Simulation summary

compound  symmetry  system  theory  remark  formation energy E_f [eV]
Ge7Si5  Pm, monoclinic  V_Ge[0] (site 1 of 7), 24-site supercell, μ_Ge at the Ge-rich limit  DFT-r2SCAN  -  3.10
CoNiInSb  Pmma, orthorhombic  In_Sb[0], 32-atom supercell, elemental reference states  DFT-HSE06  doubtful: it includes the strain energy of another functional's geometry  0.41